monoclinic hafnium oxide, Si_Hf–Sc_Hf complex, charge -1, atom: Sc with 7 O at 2.03 to 2.28 Å, part of the defect | r²SCAN ΔSCF (remark: such values missed their lab check, which had only other elements) | Sc 2p core-level shift with respect to Sc_Hf in the -1 charge state: 0.28 eV | initial-state contribution to the Sc 2p core-level shift relative to substitutional Sc on the Hf site in charge state -1: 0.36 eV | final-state relaxation contribution to the Sc 2p BE shift (reference: Sc on the Hf sublattice at charge -1): -0.08 eV
baddeleyite (zirconia), Sc_Zr–Hf_Zr complex, charge -1, atom: Sc with 7 O at 2.07 to 2.33 Å, part of the defect | HSE06 ΔSCF on r²SCAN geometries (remark: such values missed their lab check, which had only other elements) | Sc 2p core-level shift with respect to Sc_Zr in the -1 charge state: 0.01 eV